Calculated properties

| Compound | Space group | Functional | Remark | net magnetization [μB/atom] |
|---|---|---|---|---|
| Zr3Al4C6 | R-3m | r2SCAN meta-GGA | - | 0.0 |
| Nd2IrCu | No. 11 | r2SCAN meta-GGA | 4f moments left out | 0.0 |
| NdTe3 | No. 11 | r2SCAN+D4 | 4f moments left out | 0.0 |
| Sr4Bi2O | No. 139 | r2SCAN meta-GGA | - | 0.0 |
| Ta3Ge | I-4 | r2SCAN meta-GGA | - | 0.0 |
| Ti3Fe4Si | No. 229 | r2SCAN meta-GGA | - | 0.0 |
| Zr8Ni7RuSi8 | No. 6 | r2SCAN meta-GGA | - | 0.0 |
| Sc2CrZr3N6 | No. 10 | r2SCAN meta-GGA | - | 0.0 |